Simulation summary

Crystal	Space group	Method	Result	lab value
LiAc$_{2}$TaO$_{6}$	#14	PBEsol	net moment 0.00 μB/atom	-
WOCl3	P-421m	r2SCAN	density 4.32 g/cm³; energy above competing phases -15 meV/atom; cohesive energy 4.38 eV/atom	-
LiZn$_{2}$AlS$_{4}$	#82	r2SCAN	volume 19.5 Å³/atom	-
Be$_{3}$Sb$_{2}$	#137	HSE06	calculated band gap 0.57 eV	-
USc$_{2}$Zr$_{2}$Pt$_{5}$	#63	r2SCAN	volume 19.6 Å³/atom	-
SrCrF$_{6}$	#12	r²SCAN+U fit to orders	magnon bandwidth by the fit to orders 4 meV; Curie-Weiss temperature by the fit to orders 8 K; spin-wave stiffness by the fit to orders 7 meV Å²	-
post-perovskite Mn2O3	Cmcm	r²SCAN+rVV10	energy of formation -2.05 eV/atom	Mn2O3 (cubic, Ia-3): formation enthalpy = -959 kJ/mol
ordered Cs$_{0.75}$Rb$_{0.25}$Te	#187	HSE06	calculated least direct gap 1.68 eV	-